Relaxed structures from a DFT study of these cases:
- Sc in place of one W atom in the top plane of the W(100) surface
- Sc in place of one W atom 1.5 Å below the W(100) surface
- Sc in place of one W atom 3.1 Å below the W(100) surface
- Sc in place of one W atom 4.6 Å below the W(100) surface

They can include metastable forms, forms that only their symmetry keeps from distorting, and reference structures, such as a clean host or a free molecule. Many lattices were held, and may come from another functional. Learned potentials proposed many of the starting structures, and made any amorphous part.

A slab (1 Sc and 55 W atoms), relaxed in rev-vdW-DF2 with the first 16 atoms held:
56
Lattice="8.9724 0 0 0 8.9724 0 0 0 23" pbc="T T F"
W 2.243 0 5.5
W 6.729 0 5.5
W 0 2.243 5.5
W 4.486 2.243 5.5
W 2.243 4.486 5.5
W 6.729 4.486 5.5
W 0 6.729 5.5
W 4.486 6.729 5.5
W 0 0 7.086
W 4.486 0 7.086
W 2.243 2.243 7.086
W 6.729 2.243 7.086
W 0 4.486 7.086
W 4.486 4.486 7.086
W 2.243 6.729 7.086
W 6.729 6.729 7.086
W 2.245 0 8.656
W 6.73 0.001 8.662
W 0 2.243 8.673
W 4.486 2.243 8.67
W 2.245 4.486 8.656
W 6.73 4.485 8.662
W 4.483 6.729 8.662
W 8.97 6.729 8.66
W 4.488 0.006 10.247
W 2.25 2.243 10.249
W 6.729 2.243 10.239
W 4.488 4.48 10.247
W 2.242 6.729 10.249
W 0.002 0.002 10.251
W 0.002 4.484 10.25
W 6.725 6.729 10.251
W 2.26 0.005 11.804
W 6.732 -0.001 11.818
W 0.001 2.243 11.836
W 2.261 4.482 11.804
W 6.732 4.487 11.818
W 4.462 6.729 11.811
W 8.965 6.729 11.814
W 4.475 2.243 11.856
W 6.7 2.243 13.382
W 0.048 4.494 13.417
W 4.49 4.499 13.438
W 2.222 6.73 13.446
W 6.682 6.729 13.426
W 0.048 8.964 13.418
W 4.49 8.96 13.438
W 2.242 2.243 13.459
W 2.327 0.013 14.823
W 2.326 4.475 14.823
W 4.374 6.728 14.847
W 6.982 0.038 14.886
W 8.691 2.242 14.916
W 6.982 4.448 14.886
W 8.718 6.728 14.888
Sc 4.538 2.243 15.312

A slab (1 Sc and 55 W atoms), relaxed in rev-vdW-DF2 with the first 16 atoms held:
56
Lattice="8.9724 0 0 0 8.9724 0 0 0 23" pbc="T T F"
W 2.243 0 5.5
W 6.729 0 5.5
W 0 2.243 5.5
W 4.486 2.243 5.5
W 2.243 4.486 5.5
W 6.729 4.486 5.5
W 0 6.729 5.5
W 4.486 6.729 5.5
W 0 0 7.086
W 4.486 0 7.086
W 2.243 2.243 7.086
W 6.729 2.243 7.086
W 0 4.486 7.086
W 4.486 4.486 7.086
W 2.243 6.729 7.086
W 6.729 6.729 7.086
W 2.242 0.001 8.658
W 6.731 0.001 8.666
W 0.001 2.242 8.658
W 4.483 2.245 8.652
W 2.245 4.483 8.652
W 6.733 4.483 8.662
W 0.001 6.731 8.666
W 4.483 6.733 8.662
W 4.482 0.004 10.248
W 6.73 2.239 10.248
W 0.004 4.482 10.248
W 4.492 4.492 10.235
W 2.239 6.73 10.248
W 6.73 6.73 10.243
W 8.97 8.97 10.25
W 2.244 2.244 10.274
W 4.492 2.248 11.797
W 8.958 2.251 11.823
W 2.248 4.492 11.797
W 6.761 4.489 11.811
W 8.946 6.727 11.828
W 4.489 6.76 11.811
W 6.728 8.946 11.828
W 2.251 8.958 11.823
W 0.015 0.015 13.414
W 6.696 2.228 13.371
W 4.515 4.516 13.367
W 2.228 6.696 13.372
W 6.695 6.694 13.433
W 4.472 0.054 13.46
W 0.054 4.471 13.461
Sc 2.24 2.24 13.593
W 6.886 4.326 14.91
W 4.327 6.886 14.911
W 8.815 6.882 14.894
W 6.881 8.812 14.895
W 8.623 2.249 14.952
W 4.628 2.578 14.958
W 2.578 4.628 14.957
W 2.249 8.624 14.951

A slab (1 Sc and 55 W atoms), relaxed in rev-vdW-DF2 with the first 16 atoms held:
56
Lattice="8.9724 0 0 0 8.9724 0 0 0 23" pbc="T T F"
W 2.243 0 5.5
W 6.729 0 5.5
W 0 2.243 5.5
W 4.486 2.243 5.5
W 2.243 4.486 5.5
W 6.729 4.486 5.5
W 0 6.729 5.5
W 4.486 6.729 5.5
W 0 0 7.086
W 4.486 0 7.086
W 2.243 2.243 7.086
W 6.729 2.243 7.086
W 0 4.486 7.086
W 4.486 4.486 7.086
W 2.243 6.729 7.086
W 6.729 6.729 7.086
W 2.246 0 8.678
W 6.73 0 8.662
W 4.484 2.241 8.664
W 8.968 2.241 8.663
W 2.245 4.486 8.683
W 6.73 4.486 8.678
W 4.484 6.732 8.664
W 8.968 6.731 8.663
W 2.24 2.214 10.237
W 4.519 4.486 10.232
W 8.944 4.486 10.235
W 2.241 6.759 10.237
W 4.495 0 10.253
W 8.963 0 10.254
W 6.729 2.235 10.254
W 6.729 6.738 10.254
W 2.257 0 11.832
W 6.739 0 11.822
W 4.466 2.249 11.827
W 8.96 2.243 11.826
W 6.748 4.486 11.828
W 4.466 6.724 11.827
W 8.96 6.729 11.826
Sc 2.26 4.486 11.85
W 0.028 0 13.425
W 4.527 0 13.435
W 6.694 2.237 13.431
W 6.694 6.735 13.43
W 2.21 2.215 13.463
W 0.015 4.486 13.454
W 4.56 4.486 13.462
W 2.21 6.757 13.462
W 2.489 -0.001 14.915
W 6.969 0 14.909
W 4.268 2.234 14.905
W 8.719 2.222 14.91
W 2.494 4.486 14.905
W 6.969 4.486 14.908
W 4.268 6.738 14.905
W 8.719 6.751 14.91

A slab (1 Sc and 55 W atoms), relaxed in rev-vdW-DF2 with the first 16 atoms held:
56
Lattice="8.9724 0 0 0 8.9724 0 0 0 23" pbc="T T F"
W 2.243 0 5.5
W 6.729 0 5.5
W 0 2.243 5.5
W 4.486 2.243 5.5
W 2.243 4.486 5.5
W 6.729 4.486 5.5
W 0 6.729 5.5
W 4.486 6.729 5.5
W 0 0 7.086
W 4.486 0 7.086
W 2.243 2.243 7.086
W 6.729 2.243 7.086
W 0 4.486 7.086
W 4.486 4.486 7.086
W 2.243 6.729 7.086
W 6.729 6.729 7.086
W 2.246 0.03 8.65
W 2.246 4.456 8.65
W 6.732 0.007 8.666
W 4.491 2.243 8.666
W 8.963 2.243 8.667
W 6.732 4.479 8.666
W 4.513 6.729 8.65
W 8.942 6.729 8.653
W 2.242 2.243 10.255
W 6.728 2.243 10.254
W 0.005 4.489 10.255
W 4.486 4.488 10.255
Sc 2.241 6.729 10.263
W 6.725 6.729 10.253
W 0.005 8.97 10.255
W 4.486 8.97 10.255
W 2.261 0.036 11.849
W 6.746 0.009 11.828
W 4.48 2.243 11.83
W 8.949 2.243 11.827
W 2.261 4.45 11.849
W 6.746 4.477 11.828
W 8.92 6.729 11.848
W 4.499 6.729 11.852
W 0.042 0.002 13.436
W 4.532 0.003 13.436
W 2.203 2.243 13.429
W 6.693 2.243 13.434
W 0.042 4.485 13.436
W 4.532 4.483 13.436
W 2.201 6.729 13.425
W 6.694 6.729 13.419
W 4.233 2.243 14.911
W 8.726 2.243 14.904
W 2.508 4.5 14.923
W 6.983 4.496 14.906
W 4.21 6.729 14.922
W 8.71 6.729 14.924
W 2.508 8.959 14.924
W 6.983 8.963 14.906
